DFT results

With DFT (PBEsol), we obtain for Ru substituting for Ag in chalcopyrite AgAlSe2 (I-42d) (1 in 10) a M_tot per cell of 3 μB and a largest single-site spin moment (m_max) of 1.829 μB.